Simulation summary

We ran GGA-PBEsol on Ti<sub>2</sub>Ag<sub>2</sub>Al [I4/mmm] and found that its formation energy is -0.2 eV/atom.
When BiAsTeSe<sub>2</sub> [P3m1] is calculated with r2SCAN+D4, the formation energy is -0.2 eV/atom.
We ran r²SCAN on ZnAl<sub>2</sub>As<sub>4</sub> [Pna2<sub>1</sub>] and found that its formation energy is -0.4 eV/atom.
We ran r2SCAN+rVV10 on antiperovskite Ce<sub>3</sub>AlN [Pm-3m] and found that its formation energy is -0.9 eV/atom.
When Li2CoAs [P4/nmm] is calculated with r²SCAN, the formation energy is -0.4 eV/atom.
We ran r2SCAN+D3 on NaNH<sub>2</sub> [C2/c] and found that its formation energy is -0.4 eV/atom. Experiment gives NaNH2 (Fddd) a formation enthalpy of -123.8 kJ/mol (298.15 K).
When LiGeTaO<sub>5</sub> [Cc] is calculated with r²SCAN, the formation energy is -2.5 eV/atom.
When Na<sub>2</sub>SiO<sub>3</sub> [Cmc2<sub>1</sub>] is calculated with r²SCAN, the formation energy is -2.6 eV/atom. Experimentally, Na2SiO3 (Cmc21) has a formation enthalpy of -363 kcal/mol (298 K).
We ran r2SCAN+D4 on alpha-HfNI and found that its formation energy is -1.7 eV/atom.
We ran r2SCAN+rVV10 on Y<sub>3</sub>H<sub>2</sub>S<sub>3</sub> [I4/mmm] and found that its formation energy is -1.8 eV/atom.
When Mg2PtH2 [I4/mmm] is calculated with r²SCAN, the formation energy is -0.3 eV/atom.
We ran optB86b-vdW on Tl<sub>3</sub>In<sub>2</sub>Cl<sub>7</sub> [R3] and found that its formation energy is -1.1 eV/atom.
When MgNi [P4/mmm] is calculated with r²SCAN, the formation energy is -0.1 eV/atom.
We ran r²SCAN on cubic antiperovskite Mn<sub>3</sub>InN and found that its formation energy is -0.3 eV/atom.
We ran r2SCAN+rVV10 on Zr3Pt [Pm-3n] and found that its formation energy is -0.6 eV/atom.
When Na<sub>2</sub>CaO [P4/nmm] is calculated with r²SCAN, the formation energy is -1.5 eV/atom.